Simulation summary

We ran PBEsol on TaNb₃N₄ [#42] and found that its cell length a is 5.719 angstrom, its unit cell dimension b is 5.863 angstrom and its cell length c is 10.15 angstrom.
When Al on the Zn site (site 2 of 2) in MgZn₄O₅ [#119] (12.5% Al) is calculated with PBEsol, the cell length a is 3.235 angstrom, the cell length c is 22.63 angstrom, the ⟨d_NN⟩ (dopant site, 4-fold coordination) is 1.803 angstrom and the ΔV_atom/V_atom is -0.033 %.
We ran PBEsol on AlBN₂ [#26] and found that its cell length a is 2.818 angstrom, its unit cell dimension b is 5.023 angstrom, its cell length c is 4.559 angstrom, its ρ is 3.386 g/cc, its avg. NN distance r_NN is 1.657 angstrom and its separation of the closest pair of atoms is 1.553 angstrom.
We ran r2SCAN on P on the N site (site 2 of 4) in Ga₅AlN₆ [#146] (1 in 24) and found that its cell length a is 5.543 angstrom, its cell length c is 15.63 angstrom, its ⟨d_NN⟩ (dopant site, 4-fold coordination) is 2.207 angstrom and its ΔV_atom/V_atom is 2.625 %.
When Nb on the Ti site in geikielite (MgTiO₃) [#148] (12.5% Nb) is calculated with r2SCAN, the cell length a is 5.076 angstrom, the cell length c is 13.90 angstrom, the ⟨d_NN⟩ (dopant site, 6-fold coordination) is 1.999 angstrom and the ΔV_atom/V_atom is 1.146 %.
We ran PBEsol on As on the Si site (next to 3 Si and 1 Sn) in SnSi₃ [#160] (under +3% of biaxial strain in the (0001) plane ({111} on the underlying cubic axes), 1 in 21) and found that its cell length a is 4.156 angstrom, its cell length c is 19.54 angstrom, its ⟨d_NN⟩ (dopant site, 4-fold coordination) is 2.620 angstrom and its ΔV_atom/V_atom is -0.270 %.
We ran r2SCAN on ScB₂AlN₄ [#156] and found that its cell length a is 2.936 angstrom, its cell length c is 9.705 angstrom, its ρ is 3.428 g/cc, its avg. NN distance r_NN is 1.668 angstrom and its average distance from B to its 4 nearest neighbors is 1.707 angstrom.
When I on the Se site (next to 3 W) in WMoSe₄ [#187] (1 in 16) is calculated with PBE+D3(BJ), the cell length a is 3.282 angstrom, the cell length c is 12.85 angstrom, the ⟨d_NN⟩ (dopant site, 3-fold coordination) is 2.768 angstrom and the ΔV_atom/V_atom is 1.183 %.
When P on the N site in α-GaN (1 in 18) is calculated with PBEsol, the cell length a is 3.215 angstrom, the cell length c is 5.248 angstrom, the ⟨d_NN⟩ (dopant site, 4-fold coordination) is 2.207 angstrom and the ΔV_atom/V_atom is 3.402 %.
We ran PBE on a (001) slab of MnB (about 8 Å thick) and found that its cell length a is 2.981 angstrom, its unit cell dimension b is 5.442 angstrom, its avg. NN distance r_NN is 1.935 angstrom and its vertical distance between the top and bottom atoms is 7.014 angstrom.
When Ti on the Sc site in LiSc₂Pt [#225] (1 in 16) is calculated with r2SCAN, the cell length a is 6.568 angstrom, the ⟨d_NN⟩ (dopant site, 8-fold coordination) is 2.772 angstrom and the ΔV_atom/V_atom is -0.901 %.
When hexagonal Ni₂P is calculated with PBEsol, the cell length a is 5.815 angstrom, the cell length c is 3.308 angstrom, the ρ is 7.629 g/cc, the avg. NN distance r_NN is 2.236 angstrom and the separation of the closest pair of atoms is 2.184 angstrom. Measurements on it find a = 5.85, c = 3.37 Å (Fe2P type) and a density of 7.33 g/cm³ (hexagonal, theoretical density).
We ran PBE on Hf on the Nb site (6-fold site) in Nb₃B₂ [#127] (1 in 18) and found that its cell length a is 6.225 angstrom, its cell length c is 3.306 angstrom, its ⟨d_NN⟩ (dopant site, 6-fold coordination) is 2.502 angstrom and its ΔV_atom/V_atom is 0.699 %.
When Cl substituting for Te in a sheet of TiSTe (1 in 12) is calculated with PBEsol, the cell length a is 3.512 angstrom, the vertical distance between the top and bottom atoms is 3.159 angstrom, the ⟨d_NN⟩ (dopant site, 3-fold coordination) is 2.522 angstrom and the relative change in area per atom is -1.085 %.
When Se substituting for Cl (next to 4 Br, 4 Cl and 3 La) in La2Cl3Br3 [Pm] (8.33% Se) is calculated with PBEsol, the cell length a is 7.499 angstrom, the unit cell dimension b is 4.389 angstrom, the cell length c is 7.775 angstrom, the ⟨d_NN⟩ (dopant site, 11-fold coordination) is 3.335 angstrom and the ΔV_atom/V_atom is 0.891 %.
When NbMo [#35] is calculated with r2SCAN, the cell length a is 3.213 angstrom, the unit cell dimension b is 4.594 angstrom and the cell length c is 13.58 angstrom.